Sn₃Ba₄TeS₁₂ (Pm, #6) by HSE06 (remark: doubtful: it includes the strain energy of another functional's geometry) -> energy of mixing from BaTeS3 and BaSnS3 in the Pnma structure 26.98 meV/atom